Q: What does r2SCAN on HSE06 geometries give for Mn on Ga's site next to O on N's site in wurtzite GaN in P63mc (charge +1, spin 2, about Cs symmetry, nucleus: Ga with 4 N at 1.93 to 1.95 Å, 3.23 Å from the atom with the most spin, mean of 2 alike)?
A: The ⁶⁹Ga nuclear quadrupole coupling eQV_zz/h is -3.75 MHz and the site spin magnetisation (Voronoi-cell integration) is 0.014 electrons.

Q: What does HSE06 hybrid DFT give for a complex of beryllium at the gallium position and calcium at the gallium position in beta-gallia in C2/m (charge -1, spin 1/2, on the Ga site with 4 O at a mean 1.84 Å and the Ga site with 6 O at a mean 2.00 Å, about C1 symmetry, nucleus: Ga with 6 O at 1.92 to 2.06 Å, 2.06 Å from the atom with the most spin)?
A: The ⁶⁹Ga nuclear quadrupole coupling eQV_zz/h is 17.6 MHz, the ηQ is 0.79, the site spin magnetisation (Voronoi-cell integration) is -0.005 electrons, the s contribution to the site's PAW-sphere spin magnetisation is -0.003 electrons, the p-projected spin magnetization within the atom's PAW sphere is -0.005 electrons and the d-projected spin magnetization within the atom's PAW sphere is 0.001 electrons.